L12 HfIr3 | PBEsol + Boltzmann transport with electron-phonon scattering (remark: the same calculation in r2SCAN missed its lab check on Hall coefficients for a constant mean free path) | ordinary R_H (295 K, B → 0): 3.73 ×10⁻¹⁰ m³/C | phonon-limited μ_H(295 K): 35 cm2/V·s